Simulation summary

When a (100)-oriented surface of CaAuGa [C2/m] (7.7 Å thick) is calculated with r2SCAN+SOC, the calculated VBM–CBM gap is 0.00 eV.
When La4AsPSe2 [C2] is calculated with HISS, the calculated VBM–CBM gap is 0.00 eV.
We ran BLYP on Fe3Ga2 [R-3m] and found that its calculated VBM–CBM gap is 0.00 eV.
When a (10-10)-oriented surface of Cd6Se5Te [P31m] (19.6 Å thick) is calculated with HSE06 hybrid DFT, the calculated VBM–CBM gap is 1.89 eV.
We ran BEEF-vdW on a (10-10)-oriented surface of Cs5CuAs2 [R-3m] (5.3 Å thick) and found that its calculated VBM–CBM gap is 0.00 eV.
When CdHg4Se3STe [C2221] is calculated with DFT-LDA, the calculated VBM–CBM gap is 0.00 eV.
When a (10-10)-oriented surface of MnCuGa [P-62m] (8.1 Å thick) is calculated with HSE06 hybrid DFT, the calculated VBM–CBM gap is 0.00 eV.
We ran LAK on W3Ir [Pm-3n] and found that its calculated VBM–CBM gap is 0.00 eV. When W3Ir (phase not stated) is measured, the band gap is 0 eV (a metal, no gap).